barium copper germanide BaCu4Ge2 [Cmmm, no. 65] by DFT (r2SCAN) → mean Ba Bader volume 26.6 Å^3, mean Cu Bader volume 14.3 Å^3, mean Ge Bader volume 23.0 Å^3
calcium rhodium zinc silicide Ca2Rh5ZnSi2 [P4/mbm, no. 127] by DFT (r2SCAN) → mean Ca Bader volume 11.9 Å^3, mean Rh Bader volume 20.0 Å^3, mean Zn Bader volume 13.2 Å^3, mean Si Bader volume 10.2 Å^3
yttrium zinc carbide Y2ZnC [P6_3/mmc, no. 194] by DFT (r2SCAN) → mean Y Bader volume 16.2 Å^3, mean Zn Bader volume 31.9 Å^3, mean C Bader volume 20.3 Å^3
iridium silicide Ir2Si [Fm-3m, no. 225] by DFT (r2SCAN) → mean Ir Bader volume 18.9 Å^3, mean Si Bader volume 6.4 Å^3
silver chromium hafnium sulfide AgCrHfS4 [P2/m, no. 10] by DFT (r2SCAN) → mean Ag Bader volume 18.6 Å^3, mean Cr Bader volume 9.7 Å^3, mean Hf Bader volume 12.0 Å^3, mean S Bader volume 25.5 Å^3
lanthanum scandium tin oxide La2Sc2Sn2O [I4/mmm, no. 139] by DFT (r2SCAN) → mean La Bader volume 26.4 Å^3, mean Sc Bader volume 12.0 Å^3, mean Sn Bader volume 40.2 Å^3, mean O Bader volume 13.9 Å^3
MgCoSn2V3(PO4)6 [P1] by r2SCAN+U → mean Mg Bader volume 5.2 Å^3, mean Co Bader volume 10.0 Å^3, mean Sn Bader volume 23.5 Å^3, mean V Bader volume 7.6 Å^3, mean P Bader volume 2.8 Å^3, mean O Bader volume 15.3 Å^3
La4RhPd2 [Cm] by DFT (r2SCAN) → mean La Bader volume 26.7 Å^3, mean Rh Bader volume 29.7 Å^3, mean Pd Bader volume 30.0 Å^3
CaLa2Pt4Ga3 [P-4m2] by DFT (r2SCAN) → mean Ca Bader volume 12.6 Å^3, mean La Bader volume 22.0 Å^3, mean Pt Bader volume 25.9 Å^3, mean Ga Bader volume 16.1 Å^3
HfRu3Al2 [P4/mmm] by DFT (r2SCAN) → mean Hf Bader volume 12.0 Å^3, mean Ru Bader volume 21.2 Å^3, mean Al Bader volume 5.8 Å^3
niobium germanide Nb10Ge7 [P-3m1, no. 164] by DFT (r2SCAN) → mean Nb Bader volume 15.4 Å^3, mean Ge Bader volume 18.7 Å^3
intermetallic Rh3SnBi2 [Cmcm, no. 63] by DFT (r2SCAN) → mean Rh Bader volume 19.1 Å^3, mean Sn Bader volume 19.4 Å^3, mean Bi Bader volume 22.7 Å^3